First-principles data

Formula, Symmetry, System, experiment, Method, Remark, Result
rock-salt CsCl, Fm-3m, "(110) surface, 4.9 Å film", CsCl (Pm-3m): ionisation energy 7.71 eV (photoelectric threshold), LDA, -, ionization potential 5.92 eV
tetragonal YNi2B2C, "I4/mmm, tetragonal", "Mn_Ni, x_Mn = 10%", -, PBE, -, DOS near EF (about ±0.4 eV) 0.303 states/eV per atom
3R-WS2, -, "ultrathin sheet, 3 ML", -, rev-vdW-DF2, -, ⟨dNN⟩ 2.416 Å; vertical distance between the top and bottom atoms 15.56 Å; average spacing between neighboring layers 6.203 Å
trigonal SnSSe, "P3m1, trigonal", "ultrathin sheet, 1-layer slab", -, LDA, -, energy of cleavage 0.19 J/m2
Ta3CrSe8, -, "As substituting for Se (site 3 of 4) in a sheet, 1 in 24", -, LDA, -, a-axis lattice constant 3.398 Å; unit-cell parameter b 11.59 Å; vertical distance between the top and bottom atoms 3.352 Å; average distance from the impurity site to the 3 nearest atoms 2.577 Å; relative change in area per atom 0.099 %
tetragonal TiNbC2, "P4/mmm, tetragonal", "(110) slab, thickness t = 11.0 Å", -, PBE, doubtful: it includes the strain energy of another functional's geometry, E_surf 1.43 J/m2
TaIrSi2, Pmn21, -, -, PBE, -, enthalpy of formation -0.39 eV atom⁻¹
tetragonal Hf8N5, "P-4m2, tetragonal", -, -, r2SCAN+rVV10, -, DOS near EF (about ±0.4 eV) 0.432 states/eV per atom
orthorhombic InAl3AsPSb2, "Pmm2, orthorhombic", "Si_As, sublattice concentration 1/4", -, PBE, doubtful, energy of substitution 1.57 eV
rhombohedral Sc2InGaO6, "R3, rhombohedral", "Cd_Ga, sublattice concentration 1/4", -, r2SCAN, -, theoretical largest eigenvalue gap in the neighborhood of the Fermi level 3.431 eV; theoretical HOMO-LUMO gap 0.000 eV
hexagonal NaAgCO3, "P6_3/mmc, hexagonal", -, -, MACE-MPA-0+D3(BJ) (machine-learned potential), -, enthalpy of formation -1.38 eV atom⁻¹
zinc-blende GaAs, F-43m, "P substituting for As, 1 in 16", -, PBE, -, a-axis lattice constant 5.731 Å; average distance from the impurity site to the 4 nearest atoms 2.412 Å; lattice volume change on a per-atom basis -0.816 %